First-principles data

the aqueous cleavage of the Si-O bond of Si(NH2)2(OH)-OSiH3 (a cluster model of silicon oxynitride) by water (helped by NH3) (3 further explicit waters, etchant at 1 mol/L, associative path) was studied in B3LYP-D4/C-PCM (remark: this method missed its lab check; probably overstates the barrier, as another protonated group would leave first), where its Gibbs free energy increase at 25 °C between the two points that define the ωB97M-V barrier equals 85.9 kJ/mol.
Within r2SCAN ΔSCF, an In atom (neighbours O at 2.11, 2.13, 2.17, 2.17, 2.21 and 2.24 Å; nearest metal Ga at 2.92 Å) in amorphous 2:1:3 indium-gallium-zinc oxide (melt-quench model no. 3, without defects) (remark: not checked against measurements; a learned potential made the glass) is found to have a core-electron binding energy shift ΔCEBE of In 3d from the In mean in the defect-free film of -0.10 eV.
Within RPBE on rescaled r2SCAN geometries, N hopping between interstitial positions in molybdenum hemicarbide (Mo2C) in Pbcn, orthorhombic (resting state: N_C + kicked-out C) (remark: not checked against measurements; the lowest interstitial has a host atom off its site, which may take a high barrier to reach; in the undisturbed crystal it would dissolve less, bind to vacancies more strongly and perhaps move faster; reaching this path from the most stable site may cost more) is found to have a migration energy E_m along [001] excluding zero-point energy of 1.49 eV and an activation energy for migration parallel to [001] including r2SCAN zero-point energy of 1.47 eV.
Within r2SCAN molecular dynamics, the recoil ejection of OH from the surface of 2×1 reconstructed Si0.5Ge0.5(100) surface, each dimer atom bearing one H, with O added at a density of 19.6 per square nanometre (OH with 1 O-Si bond to the surface given 7.25 eV of translational energy straight out along the normal, its O starting 1.43 Å under the highest atom, single run in a 1.22 nm² cell at 0 K) is found to have a restoring force on the OH group at t = 6.19 fs of 4.71 eV/Å, a restoring force on the OH group at t = 13.62 fs of 3.80 eV/Å, a restoring force on the OH group at t = 22.49 fs of 2.62 eV/Å, a restoring force on the OH group at t = 35.99 fs of 1.00 eV/Å, a restoring force on the OH group at t = 51.88 fs of 0.52 eV/Å and a restoring force on the OH group at t = 72.88 fs of 0.20 eV/Å.
Within rev-vdW-DF2, the reaction of 5 Ti(C6H6)2(g) with 12 SiHCl3(g) to give Ti5Si3(s), 10 C6H6(g), 9 SiCl4(g) and 6 H2(g) (remark: this method missed its lab check, putting depositions too far uphill) is found to have a ΔE_rxn (electronic) of -5.61 eV, a reaction free energy at 200 °C with each gas at 1 bar of -9.68 eV, a reaction free energy at 300 °C with each gas at 1 bar of -10.49 eV and a reaction free energy at 400 °C with each gas at 1 bar of -11.30 eV.
A Be-for-Ga substitution (BeGa) in ordered Ga0.875Al0.125As in F-43m, cubic (chemically ordered alloy, 4a site, 4 As neighbors, mean bond length 2.46 Å) was studied in DD-RSH-CAM (remark: this method missed its lab check), where its upper limit of the stable charge-state range equals 0.00 e and its lower end of the stable charge-state range equals -1 e.
An O atom (bonded to 2 In and 1 Zn at 1.98 to 2.15 Å) in amorphous In-Zn-O with In:Zn = 2:1 (melt-quench model no. 4, without defects) was studied in r2SCAN (remark: such values missed their lab check; a learned potential made the glass), where its NQCC C_Q for ¹⁷O equals 3.91 MHz and its η (EFG) equals 0.44.
Within DD-PBE0 on HSE06 geometries, a Tc-for-Si substitution (TcSi) in β-trisilicon tetranitride (charge +1, spin 1, about Cs symmetry, nucleus: Si with 4 N at 1.72 to 1.73 Å, 3.0 Å from the atom with the most spin, mean of 2 alike) (remark: the isotropic part lacks core polarization) is found to have an A_iso(²⁹Si) of -7.59 MHz and a ²⁹Si anisotropic hyperfine parameter b (with A∥ = a + 2b) of -1.11 MHz.
The reaction Ta-N + H2S → Ta-SH + H-N of one molecule with one Ta-N bond in amorphous phase of Ta3N5 (average of 2 typical bonds) was studied in r2SCAN+rVV10 (remark: this method missed its lab check on reaction energies; a learned potential made the glass; the search is unsure in glasses with a metal; many such bonds gave no path; at some sites the attacked bond doesn't fully break; at some sites it includes a lasting rearrangement of the glass), where its product-state energy with the free molecule plus empty glass as the zero of energy (negative = more stable) equals 0.67 eV.
The N–Si complex (NO–SiAl) in corundum (aluminum(III) oxide) (most favourable atomic arrangement for each defect charge) was studied in r2SCAN (remark: not checked against measurements), where its relaxation volume ΔV_rel of the 0 charge state equals -0.8 Å3, its formation energy sensitivity to equibiaxial tensile strain in the (001) plane for the defect with charge 0, ∂E_form/∂ε equals 19 meV/%, its strain derivative of the defect formation energy for uniaxial stress along [100] (tensile strain positive), charge state 0, minimum over defect orientations equals -2 meV/% and its dE_f/dε for uniaxial stress ∥ [100] (ε > 0 in tension, q = 0, max. over orientations) equals 19 meV/%.
oxygen vacancy (V_O) in the vicinity of the SiO2/Si(001) interface (0.0 Å into the Si from interface 1, total charge 0, reaction: among the atoms of Si-Si + HCl, a step that breaks Si-Si and Cl-H and forms Si-H, Si-H and Si-Cl) was studied in r2SCAN+rVV10 + transition-state theory with a kT/h prefactor (remark: one path at one site in one model; a more direct path may be much lower; not checked against measurements), where its log10 of the zero-point-energy-corrected forward reaction frequency in Hz (s⁻¹) at 125 °C equals -0.2, its log10 of the zero-point-energy-corrected forward reaction frequency in Hz (s⁻¹) at 400 °C equals 5.4, its log10(k_reverse [s⁻¹]) at 125 °C, incl. ZPE equals 7.0 and its log10(k_reverse [s⁻¹]) at 400 °C, incl. ZPE equals 9.6.
Within r2SCAN+rVV10 on rescaled r2SCAN geometries, interstitial O (O_{i}) in columbium carbide (NbC) in Fm-3m, cubic (O kicks out one C and occupies its site, O2 partial pressure of 1 bar, neglecting compound formation) (remark: not checked against measurements; the defect's cell may have distorted, which slightly raises its energy) is found to have a log₁₀ solubility of O (O/host atomic ratio) at 100 °C of -20.6, a log₁₀ solubility of O (O/host atomic ratio) at 400 °C of -12.8 and a log₁₀ solubility of O (O/host atomic ratio) at 800 °C of -9.1.